Simulation summary

H2 on Ir(111) at an initial Cp coverage of 2.5 nm⁻², slab area 1.61 × 10⁻¹⁴ cm² per cell by rev-vdW-DF2 -> length of the H–H bond in the adsorbed state 0.76 Å
H2 adsorbed on Si-terminated PtSi(011) (axes b < a < c) precovered with 15.8 Si per nm², 1.58 nm² cell by rev-vdW-DF2 (remark: the search may have missed a lower arrangement of the layer) -> length of the H–H bond in the adsorbed state 0.75 Å